Computed values

Formula & Case & Functional & Remark & Result \\
\hline
aqueous oxidation of the Si-Si bond of SiH(OSiH3)2-SiH3 (a cluster model of silicon's native oxide) by H2O2 with F⁻ & 3 further explicit waters, etchant at 1 mol/L, its parts already together, multistep oxidation & LC-ωPBE-D3(BJ)/SMD//B3LYP-D4 & this method missed its lab check; the change with temperature is unreliable & decadic logarithm of the Eyring–Polanyi rate per bond in s⁻¹ at 80 °C with the pre-formed etchant complex at 1 mol dm⁻³ -3.3 \\
the aqueous cleavage of the Si-O bond of Si(CH3)(OH)2-OSiH3 (a cluster model of a low-k organosilicate) by OH⁻ & 4 further explicit waters, etchant at 1 mol/L, associative path & PBE0-D3(BJ)/SMD//B3LYP-D4 & this method missed its lab check; the change with temperature is unreliable & log10 of the pseudo-first-order Eyring rate constant per bond in s⁻¹ at 80 °C and 1 mol/L etchant 2.1 \\
Si–Si cleavage step in silicon wet etching by aqueous HF₂⁻ with NH₄⁺ (cluster model Si(SiH₃)₂F-SiH₃) & 3 further explicit waters, etchant at 1 mol/L, its parts already together, associative path & ωB97M-V/C-PCM//B3LYP-D4 & this method missed its lab check; the change with temperature is unreliable & decadic logarithm of the Eyring–Polanyi rate per bond in s⁻¹ at 80 °C with the pre-formed etchant complex at 1 mol dm⁻³ -2.9 \\
oxidation of the In–As bond in the InAs cluster model In(OH)₂(H₂O)-AsH₂ by H₂O₂ in aqueous solution & no further explicit waters, etchant at 1 mol/L, multistep oxidation & PBE0-D3(BJ)/SMD//B3LYP-D4 & this method missed its lab check; the change with temperature is unreliable; B3LYP-D4 and ωB97M-V disagree, so the saddle may be misplaced; the metal has fewer neighbors than in many solids, so may react far more easily than its film; the metal may hold too few waters; ωB97M-V's barriers on metals are below measured ones & log10 of the pseudo-first-order Eyring rate constant per bond in s⁻¹ at 80 °C and 1 mol/L etchant -2.7 \\